- SiF$_4$ [I$\bar{4}$3m]: PET-OMat-S+D3(BJ) (machine-learned potential) K$_0$ 11 GPa
- Cr3GaC2 [P63/mmc]: PET-OMat-S (machine-learned potential) K$_0$ 180 GPa
- NbRuCoTi [F-43m]: DFT-PBEsol (remark: not the ground state) K$_0$ 218 GPa
- Mn8O [Fm-3m]: DFT-PBEsol (remark: doubtful) K$_0$ 230 GPa
- Ta$_6$FeP$_2$ [P$\bar{6}$2m]: DFT-HSE06 K$_0$ 242 GPa
- MgHf$_3$N$_4$ [Pm$\bar{3}$m]: DFT-HSE06 K$_0$ 262 GPa
- ordered Cs$_{0.25}$Rb$_{0.75}$GdS$_2$ [R$\bar{3}$m], in the unit cell of CsRb$_3$Gd$_4$Se$_8$: DFT-HSE06 K$_0$ 25 GPa
- Sc$_2$SbPO$_6$ [R3m]: DFT-r2SCAN K$_0$ 92 GPa
- Pb$_6$SSe$_2$Te$_3$ [C2/m]: PET-MAD-S 1.6 (machine-learned potential) K$_0$ 44 GPa
- Ba$_4$Pd$_4$Li$_3$CdZn$_4$ [R3m]: DFT-PBEsol K$_0$ 41 GPa
- CoNi$_2$ [C2/m]: MEAM (force field) K$_0$ 198 GPa
- Zr$_4$CrN$_5$ [R$\bar{3}$m]: PET-OMat-S (machine-learned potential) K$_0$ 232 GPa
- Zr$_2$MoGe$_2$ [P4/mbm]: PET-OMAD-S (machine-learned potential) K$_0$ 155 GPa
- LuCo$_2$Ga$_2$ [I4/mmm]: PET-OMat-S (machine-learned potential) K$_0$ 116 GPa
- Ti2CoAl3 [R-3m]: SevenNet-l3i5 (machine-learned potential) K$_0$ 130 GPa
- WNi2Ga [P4/mmm]: MACE-MPA-0 (machine-learned potential) K$_0$ 219 GPa
- Zr$_4$FeCu$_3$ [P4/mmm]: EAM (force field) K$_0$ 118 GPa
- MgNi4Zn3 [P4/mmm]: DFT-PBEsol K$_0$ 149 GPa
- TiSe [P-6m2], on the lattice of ZrSe: PET-OMat-S (machine-learned potential) K$_0$ 55 GPa
- ordered Sr$_2$Zn$_{0.5}$Cd$_{0.5}$Si$_2$OS$_6$ [P$\bar{4}$]: DFT-HSE06 K$_0$ 44 GPa
- ScInPo$_2$ [P$\bar{3}$m1]: WC K$_0$ 36 GPa
- MgHg3S3Te [P3m1]: PET-OMat-S (machine-learned potential) K$_0$ 44 GPa
- La4InSnGe4 [P4/m]: PET-OMat-S (machine-learned potential) K$_0$ 57 GPa
- ordered Mg$_{0.5}$Hg$_{0.5}$S$_{0.75}$Se$_{0.25}$ [Cmm2], in the unit cell of Mg$_2$Cd$_2$S$_3$Se: MACE-MPA-0 (machine-learned potential) K$_0$ 53 GPa